Calculated properties

Within PBE+D2, GeSb2Se4 (space group No. 160) (remark: doubtful: the gap is so narrow that the bands may be inverted) is found to have a direction-averaged hole mass m_h (harmonic mean) of 0.148 m0.

Within DFT (PBE), Co2FeSi (space group Fm-3m) (remark: doubtful) is found to have an electronic DOS in a window of about ±0.2 eV centered on the Fermi energy of 0.827 states/eV per atom and a DOS spin polarization near E_F of -55.94 %.

InAlO3 (space group No. 9) was studied in RPBE (remark: doubtful: it includes the strain energy of another functional's geometry), where its formation energy from the elements equals -1.95 eV per atom.

AlIn2Ga3Sb6 (space group No. 21) was studied in SevenNet-0 (machine-learned potential), where its maximum phonon frequency at Γ (simulation cell) equals 203.8 cm^-1 and its mixing energy relative to InGaSb2 and AlGaSb2 in the C222 structure equals -7.075 meV atom⁻¹.